Calculated properties

rev-vdW-DF2 predicts that the reaction Mo(N(CH3)2)2* → Mo(CH3NCH2)(N(CH3)2)* + H* on Mo(111) (remark: this method missed its lab check) has an activation energy from the adsorbed reactant of 0.47 eV. RPBE//rev-vdW-DF2 gives the decomposition of surface-bound CH$_3$CH(CH$_3$)OH to surface-bound CH$_3$CH(CH$_3$)O and hydrogen adatom on Ru(0001) an activation energy from the adsorbed reactant of 0.87 eV and a saddle-point energy with respect to the gaseous reactant of 0.84 eV.